Task: estimate the DFT-PBEsol result for antipolar o-ZrO$_{2}$ (Pbca) with 18.8% Ho cation substitution compensated by 4.69% vacancies on the O sublattice (zero external stress, random alloy modelled by one Zr$_{26}$Ho$_{6}$O$_{61}$ SQS) (remark: not checked against measurements; the polar phase is strongly distorted; a more distorted form of the stress-free polar phase is lower; the antipolar phase is strongly distorted; a more distorted form of the stress-free antipolar phase is lower).
Answer: E − E_Pca2_1 -8.0 meV per formula unit